{"formula": "Cl occupying Al sites at the coincidence-lattice interface of NiAl(110) against Ta-terminated TaN(0001) (WC structure)", "case": "1 solute per 1.51 nm², 13:20 surface unit cell match, twist angle 16.1°, TaN strain 1.5% and -0.6%", "xc": "r2SCAN meta-GGA", "remark": "not checked against measurements; an idealized interface, with no sites tried inside the TaN; the host has moments that may be an artifact; the conductor would break within itself first", "free-surface segregation energy E_seg^FS (solute on the TaN fracture surface, referenced to a substitutional site in bulk NiAl, negative if bound) [eV]": -5.46}
{"formula": "chlorine substituted for nickel at the coincidence-site-lattice (CSL) interface of NiAl(110) and Ru(0001)", "case": "areal solute density 1/0.93 nm⁻², commensurate 8:15 surface cells, θ = 30°, ε(Ru) = -0.2%, -2.2%", "xc": "r2SCAN meta-GGA", "remark": "not checked against measurements; an idealized interface, with no sites tried inside the Ru; the conductor would break within itself first", "free-surface segregation energy from a substitutional site in bulk NiAl (negative if bound) (solute on the Ru fracture surface) [eV]": -5.01}
{"formula": "S replacing Al at the coincidence heterointerface of NiAl(110) and the Si-terminated (111) face of 3C-SiC", "case": "1 solute per 1.16 nm², 10:14 surface unit cell match, twist angle 10.9°, SiC strain 1.4% and -0.6%", "xc": "r2SCAN meta-GGA", "remark": "not checked against measurements; an idealized interface, with no sites tried inside the SiC", "bulk-to-free-surface segregation energy of a substitutional solute, bulk NiAl to NiAl fracture surface (negative ⇒ segregation favoured) [eV]": -2.16}